Simulation summary

formula  space group  system  functional  remark  core-level S 2p binding-energy shift (relative to the perfect crystal) [eV]
zinc-blende ZnS  F-43m  Ge on Zn's site, charge 0, atom: S with 3 Zn at 2.31 to 2.32 Å and 1 Ge at 2.57 Å, 2.6 Å from the defect  PBEsol ΔSCF on r²SCAN geometries  such values missed their lab check, which had only other elements  -0.37